Calculated properties

crystal & system & theory & remark & result \\
\hline
α-cristobalite SiO$_{2}$(101) slab with single (Q3) silanols at a coverage of 4.9 nm⁻² & C atom (in a molecule with no bond to the surface; bonded to 3 C and Hf; one of 2 alike) of intact adsorbed Hf(MeCp)2Me(OMe), surface coverage 0.61 nm⁻² & r²SCAN ΔSCF on r²SCAN+rVV10 geometries & its lab check passed, but had no case like this & binding energy E$_{b}$ of the carbon 1s level with respect to the vacuum level of the surface without adsorbates (calibrated to one measured line) 290.13 eV \\
Ru(0001) surface with a 1/4 ML p(2×2) oxygen adlayer in hcp hollow sites & C atom (in C7H9Ru; bonded to 3 C and Ru) of the adsorbed product of the step Ru(EtCp)2 → Ru(EtCp)* + EtCp*, surface coverage 0.99 nm⁻² & PBEsol ΔSCF on r²SCAN+rVV10 geometries & its lab check passed, but had no case like this; the product may have lower forms & C 1s core-electron binding energy (CEBE) from E$_{F}$ on a scale anchored to one measured line 284.97 eV \\
pristine molybdenum (110) substrate & C atom (in C2H6N; bonded to 3 H and N; one of 2 alike) of the adsorbed product of the step Hf(NMe2)4 → Hf(NMe2)3* + NMe2*, surface coverage 0.89 nm⁻² & r²SCAN ΔSCF on r²SCAN+rVV10 geometries & its lab check passed, but had no case like this; the product may have lower forms & C 1s core-electron binding energy (CEBE) from E$_{F}$ on a scale anchored to one measured line 285.45 eV \\